the reactant complex of the gas-phase protolysis RuCl2(CO)3 + CH3OH → Ru(CH3O)Cl(CO)3 + HCl, singlet / ωB97X-D3(BJ) / d(Ru–Cl) for the bond broken by the reaction 2.37 Å / Mayer bond order (MBO) of the Ru–Cl bond cleaved during the reaction 0.83 / d(H–O) for the bond broken by the reaction 0.98 Å / Mayer bond order (MBO) of the H–O bond cleaved during the reaction 0.90 / distance between the Ru and O atoms that become bonded in the reaction 2.17 Å / Ru-O MBO (bond formed on reaction) 0.34